Calculated properties

| crystal | space group | case | method | remark | result |
|---|---|---|---|---|---|
| orthorhombic Ba2SiO4 | Pnma | - | DFT-PBEsol | doubtful | hole mass (harmonic mean over directions) 2.796 m_e |
| Ba2HfSi2O8 | P4bm | - | DFT (LDA) | doubtful | hole mass (harmonic mean over directions) 3.284 m_e |
| Ge2Sc2Te5 | P-3m1 | +2% axial strain in the [1-100] direction | DFT (LDA) | - | hole mass (harmonic mean over directions) 0.655 m_e; energy relative to the unstrained cell 2.533 meV/atom; uniaxial stress, positive in tension 1.489 GPa |
| ordered Na0.5Li0.5CuTe | P-3m1 | - | DFT-PBE | - | hole mass (harmonic mean over directions) 0.235 m_e |
| AgLi3H8N4 | I-4 | (001) biaxial strain, ε = -1.5% | revPBE | doubtful | hole mass (harmonic mean over directions) 2.574 m_e |
| ordered Sn1.5Ge1.5N4 | C2 | +1% axial strain in the [100] direction | GLLB-SC | doubtful | hole mass (harmonic mean over directions) 1.867 m_e |
| ordered Hf0.25Ti0.75O2 | Cm | under an applied pressure of 5 GPa | DFT-PBE | - | hole mass (harmonic mean over directions) 1.379 m_e |
| La5YO9 | R3 | +2.4% biaxial strain in the (0001) plane | DFT-PBE | - | hole mass (harmonic mean over directions) 2.101 m_e; energy relative to the unstrained cell 11.97 meV/atom; mean in-plane stress, positive in tension 4.907 GPa |